DFT-PBEsol run on ordered Mg0.2Zn0.8O (No. 156), 20% unlike-species pairs, P3m1 ordering finished: a = 3.248 Å, unit-cell parameter c = 25.95 Å, density ρ = 5.124 g cm⁻³, average distance from each atom to its closest neighbor = 1.973 Å
DFT-PBEsol run on BaSrTi2O6 (barium strontium titanium oxide) (No. 225) finished: electron effective mass m* = 0.55 m_0
DFT-PBEsol run on FeSe (iron selenide) (No. 194), AFM, alternating (0001) planes finished: a = 3.516 Å, unit-cell parameter c = 5.142 Å, density ρ = 8.136 g cm⁻³, average distance from each atom to its closest neighbor = 2.403 Å; vs experiment: FeSe (NiAs type, P63/mmc): a = 3.617, c = 5.88 Å; FeSe (hexagonal, P63/mmc): density = 6.7 g/cm³ (298 K)
LDA (VWN) run on hexagonal diamond (C), at 4 GPa finished: electron effective mass m* = 0.37 m_0; vs experiment: C (diamond, Fd-3m) at ambient pressure: electron mass = 0.386 m_e (single crystal, conductivity, time-resolved cyclotron resonance)
r²SCAN+D3(BJ) run on InS (indium sulfide) (No. 194), NiAs-type starting geometry (remark: doubtful: it includes the strain energy of another functional's geometry) finished: formation energy from the elements = -0.6 eV/atom; vs experiment: InS (Pnnm): formation enthalpy = -32 kcal/mol (298 K)
PET-OMat-S (machine-learned potential) run on intermetallic RuIrNi (No. 107) finished: lowest optical-branch frequency at the BZ center (negative for an imaginary mode) = 152.8 cm-1
SCAN run on In4Al2As5Sb (No. 8) (remark: doubtful: it includes the strain energy of another functional's geometry) finished: formation energy from the elements = -0.4 eV/atom
mBJ run on spinel MgGa2O4 (No. 227), (001)-plane biaxial strain: -1% finished: calculated electronic band gap = 5.5 eV
PET-MAD-S 1.6 (machine-learned potential) run on Ba3ZrTi2O9 (barium zirconium titanium oxide) (No. 25) finished: atomic volume = 14 Å³ per atom
SCAN run on ordered In0.5Al0.5As (No. 31) finished: electron effective mass m* = 0.08 m_0
DFT-PBE run on ordered Mg0.5Zn0.5O (No. 6), (001)-plane biaxial strain: -0.75% finished: atomic volume = 12 Å³ per atom
PBE+D3(BJ) run on ordered MoS1.5Te0.5 (No. 156) finished: formation energy from the elements = -0.8 eV/atom
DFT-PBEsol run on LiFeAs2O7 (No. 5), in the LiScAs2O7 lattice finished: average distance from each atom to its closest neighbor = 1.777 Å, mean distance between the iron site and the 6 closest atoms = 2.042 Å
DFT-PBEsol run on Y3CF5 (No. 189) finished: electron effective mass m* = 0.66 m_0
MS2 run on Al4PAs2Sb (No. 6), biaxially strained by -2.25% in the (010) plane, cell otherwise fixed finished: calculated direct gap Eg,dir = 1.183 eV
DFT-PBE run on MnGe3S2Se2 (No. 44), biaxially strained by +3% in the (001) plane, cell otherwise fixed finished: largest atomic spin magnetic moment = 4.346 μB, E_strained − E_unstrained = 16.36 meV atom⁻¹, mean biaxial stress (tension positive) = 3.979 GPa
WC run on CoNi3GeSi3 (No. 6) finished: near-Fermi-level density of states (DOS, window half-width ≈ 0.2 eV) = 0.278 states/eV per atom
DFT-PBEsol run on intermetallic NiFe (No. 166) finished: near-Fermi-level density of states (DOS, window half-width ≈ 0.2 eV) = 0.915 states/eV per atom, average electron speed at the Fermi level = 3.450 10⁵ m/s, spin polarisation near the Fermi level = -43.61 %, largest atomic spin magnetic moment = 2.382 μB; vs experiment: Fe0.5Ni0.5 (alloy, Fm-3m): ordered moment = 2.54 μB (single crystal, for Fe, 300 K, disordered, neutron scattering)
PET-OMAD-S (machine-learned potential) run on fluorite-type NiSi2 finished: lowest optical-branch frequency at the BZ center (negative for an imaginary mode) = 312.6 cm-1
DFT (LDA) run on ZrSnTe4 (zirconium tin telluride), ultrathin sheet finished: near-Fermi-level density of states (DOS, window half-width ≈ 0.2 eV) = 0.328 states/eV per atom
DFT-PBEsol run on MgAl2 (P-3m1), on the lattice of CdAl2 finished: average electron speed at the Fermi level = 11.65 10⁵ m/s
r²SCAN+SOC run on ZrReS4 (zirconium rhenium sulfide) (No. 187), (0001)-plane biaxial strain: -1% finished: near-Fermi-level density of states (DOS, window half-width ≈ 0.2 eV) = 0.568 states/eV per atom
DFT-PBE run on Ga5AlAs6 (Cm) finished: electron effective mass m* = 0.03 m_0
DFT-PBEsol run on PbMg2SeTe2 (Imm2) (remark: doubtful) finished: electron effective mass m* = 0.52 m_0
DFT-PBEsol run on InGaO3 (indium gallium oxide) (No. 148), +1.6% [0001] uniaxial strain, lateral dimensions fixed finished: E_strained − E_unstrained = 1.705 meV atom⁻¹, uniaxial stress (tension positive) = 4.282 GPa
DFT-r2SCAN run on Ca2CoAl3O8 (calcium cobalt aluminum oxide) (No. 4) finished: largest atomic spin magnetic moment = 2.980 μB
DFT-PBEsol run on CuScW2O8 (copper scandium tungsten oxide) (No. 3) finished: formation energy from the elements = -2.3 eV/atom
DFT (LDA) run on W4S3Se4Te (No. 156), at 2 GPa finished: calculated electronic band gap = 0.5 eV
DFT-PBEsol run on CrNiB8 (chromium nickel boride) (No. 12) finished: net magnetic moment μ = 0.0 μ_B/atom
DFT-PBE run on tetragonal SrRuO3 (No. 140), (001)-plane biaxial strain: -0.8% finished: near-Fermi-level density of states (DOS, window half-width ≈ 0.2 eV) = 0.443 states/eV per atom, spin polarisation near the Fermi level = -30.84 %, largest atomic spin magnetic moment = 1.280 μB, E_strained − E_unstrained = 1.715 meV atom⁻¹, mean biaxial stress (tension positive) = -2.402 GPa; vs experiment: unstrained SrRuO3 (perovskite, Pnma): ordered moment = 1.4 μB (for Ru, neutron diffraction)
DFT-PBEsol run on ScIn2GaO6 (scandium indium gallium oxide) (No. 146), (0001)-plane biaxial strain: -0.75% finished: strain perpendicular to the (0001) plane = 0.755 %
DFT (LDA) run on Ga4TeSe2S (No. 156) finished: atomic volume = 24 Å³ per atom